bare w-ZnO(10-10), C atom (in C3H9Si; bonded to 3 H and Si; C-Si 1.88 Å) of reacted SiMe3Cl (split into C3H9Si (on O) and Cl (on Zn)), 0.75 nm⁻² coverage
functional: PBEsol ΔSCF on r²SCAN+rVV10 geometries
remark: its lab check passed, but had no case like this; other products may be lower
C 1s binding energy (referenced to the vacuum level of the adsorbate-free surface, calibrated to one measured line): 289.35 eV

gas-phase dissociative electron attachment e⁻ + AlMe2(StBu) → AlMe2 + StBu⁻
functional: CCSD(T)//ωB97X-D3(BJ)
remark: not checked against measurements
thermochemical threshold at 0 K: 1.95 eV